{"compound": "fergusonite lanthanum niobate", "system": "lanthanum antisite on the niobium site", "method": "r2SCAN with HSE06 band edges", "remark": "further charges may be stable", "zero-phonon line (ZPL) for electron capture at q = -1 [eV]": 4.02, "lattice reorganization energy λ (e⁻ capture, initial q = -1) [eV]": 1.47, "average phonon energy for electron capture in charge state -1 [meV]": 59, "Huang–Rhys factor (lower bound) for electron capture in the -1 charge state": 24.9, "classical CC-diagram barrier to nonradiative electron trapping by a defect of charge -1 [eV]": 1.10, "free-to-bound emission peak (radiative electron capture, initial q = -1) [eV]": 2.55}